| Compound | Space group | Method | Heat of formation [eV per atom] |
|---|---|---|---|
| C15H15NO2 | P-1 | r²SCAN+rVV10 | -0.16 |
| YAg2GeSe4 | Cm | r²SCAN | -0.76 |